Na3Mn3Si2O10 (Pm) / r2SCAN+U / net magnetic moment μ: 0.22 Bohr magnetons per atom
HfMnCu2S4 (Pmn21, orthorhombic) / r2SCAN+rVV10 / net magnetic moment μ: 0.00 Bohr magnetons per atom
SnNb2O5 (C2/m) / r2SCAN+rVV10 (remark: the magnetic order is undecided) / net magnetic moment μ: 0.02 Bohr magnetons per atom
Mn4CsAsTe3 (Amm2, orthorhombic) / r2SCAN+rVV10 / net magnetic moment μ: 0.00 Bohr magnetons per atom